{"compound": "Hf5TiN5", "space_group": "C2/m, no. 12", "method": "r2SCAN", "single-crystal elastic constant C46 [GPa]": 4.1}
{"compound": "La3CuGa3", "space_group": "C2/m, no. 12", "method": "r2SCAN", "mean atomic volume [Å^3/atom]": 25.3}
{"compound": "Mg2Cd2Te3Se", "space_group": "C2, no. 5", "method": "r²SCAN+rVV10", "electron DOS mass m_de [m0]": 0.17, "electron effective density of states (Nc) at 300 K [per cm³]": 1.7e+18, "energy distance from the lowest conduction band to the next [eV]": 1.07, "hole effective mass [m0]": 0.75, "density-of-states mass m_d* for holes [m0]": 1.2, "effective density of states for holes at T = 300 K [per cm³]": 3.2e+19}
{"compound": "Sc3PdCu8", "space_group": "P3m1, no. 156", "method": "r2SCAN", "hyperbolic window width [eV]": 0.00, "mean ε2 over 800–2500 nm (interband only, no Drude term)": 48}
{"compound": "BaAg2InSe4", "space_group": "I-42m, no. 121", "method": "r²SCAN+rVV10", "bulk modulus K [GPa]": 48}
{"compound": "CaCrF5", "space_group": "Immm, no. 71", "method": "HSE06", "theoretical E_g^dir [eV]": 5.30}
{"compound": "Mg6Au5Ge", "space_group": "Cmmm", "method": "r2SCAN", "CIELAB lightness": 94, "colour parameter a*": 0.00, "CIELAB b*": 0.00, "chroma C*": 0.00}
{"compound": "Sr4Au2O", "space_group": "I4/mmm, no. 139", "method": "r2SCAN", "plasma frequency [eV]": 2.94, "root mean square (RMS) electron velocity on the Fermi surface [×10⁵ m/s]": 5.14, "ρ_0 × λ [×10⁻¹⁶ Ω m²]": 31.0, "minimum unscreened plasma frequency [eV]": 2.04, "maximum Drude plasma frequency [eV]": 3.30, "electrical resistivity times electron mean free path (ρ·λ) for transport along the best axis [×10⁻¹⁶ Ω m²]": 25.1}
{"compound": "Cr5Os", "space_group": "P4/mmm, no. 123", "method": "r2SCAN", "DOS at E_F with SOC [per eV per atom]": 0.54, "cohesive energy E_c including the spin-orbit interaction [eV per atom]": 4.12}
{"compound": "Ca8AgZn2", "space_group": "C2/m, no. 12", "method": "r2SCAN", "single-crystal elastic constant C44 [GPa]": 16.0, "single-crystal elastic constant C55 [GPa]": 7.9, "single-crystal elastic constant C66 [GPa]": 14.3, "single-crystal elastic constant C15 [GPa]": -2.9, "single-crystal elastic constant C25 [GPa]": 0.2, "single-crystal elastic constant C35 [GPa]": -1.4}
{"compound": "TiMnPd2", "space_group": "I4/mmm, no. 139", "method": "r2SCAN", "theoretical energy band gap [eV]": 0.00}
{"compound": "CsAg2CeBr6", "space_group": "R3, no. 146", "method": "r²SCAN+U", "convex hull distance ΔE_hull [meV/atom]": 47, "volumetric mass density [g/cm3]": 4.75}
{"compound": "BaBi2F8", "space_group": "C2/m", "method": "r²SCAN shifted to the HSE06 gap", "direct absorption edge (α = 1 μm⁻¹) [eV]": 6.31, "theoretical absorption threshold measured from the band-gap energy [eV]": 0.57, "direct absorption edge (α = 10 μm⁻¹) [eV]": 6.36, "α_dir(589 nm) [per μm]": 0.00, "maximum theoretical PV efficiency for a 0.5-micrometer-thick absorber (direct absorption only) [%]": 0.0}
{"compound": "KYP2O6", "space_group": "C2/c, no. 15", "method": "HSE06", "theoretical E_g^dir [eV]": 6.21, "theoretical SOC-corrected band gap [eV]": 6.02}
{"compound": "ScCrSi", "space_group": "Pnma, no. 62", "method": "r2SCAN", "worst-axis resistivity scaling figure of merit ρ_0 × λ [×10⁻¹⁶ Ω m²]": 68.2}
{"compound": "Ti2Co2Au", "space_group": "P4/mbm, no. 127", "method": "r2SCAN", "real dielectric function ε_1(633 nm)": 6.4, "ε_2 at 633 nm": 25}